Simulation summary

HSE06 predicts that Al on Si's site near the interface of SiO2 on the polar faces of Al0.25Ga0.75N (1.3 Å into the amorphous SiO2 from interface 2, the N face, (000-1), of Al0.25Ga0.75N against SiO2, at a site bonded to 1 N + 3 O) (remark: one site in one model; this method missed its lab check) has a one third of the trace of the 17O hyperfine tensor A, atom with the most spin, charge state 0 of -60.1 MHz.
HSE06 gives Zn_Si defect near the interface between amorphous SiO$_{2}$ and the amorphous InGaZnO$_{4}$ beneath it (distance to interface 2 = 2.1 Å, in a-SiO$_{2}$, O coordination number 4) (remark: one site in one model; this method missed its lab check) a one third of the trace of the 17O hyperfine tensor A, atom with the most spin, charge state -1 of -86.4 MHz.
HSE06 predicts that Al_Hf defect near the interface between amorphous HfO$_{2}$ and the amorphous Al$_{2}$O$_{3}$ beneath it (distance to interface 2 = 1.1 Å, in a-HfO$_{2}$, O coordination number 6) (remark: one site in one model; this method missed its lab check) has a one third of the trace of the 17O hyperfine tensor A, atom with the most spin, charge state 0 of -56.8 MHz.